Calculated properties

A neutral Si vacancy (site 2 of 2) in Si2SnGeO8 (space group Cmm2) (24-atom cell, from the pure elements) was studied in AM05 (remark: doubtful: it includes the strain energy of another functional's geometry), where its formation energy equals 14.0 eV.
The neutral carbon vacancy (V_C) in CaC2-type strontium carbide (24-atom cell, C-rich) was studied in GGA-PBEsol (remark: doubtful: it includes the strain energy of another functional's geometry), where its formation energy equals 3.1 eV.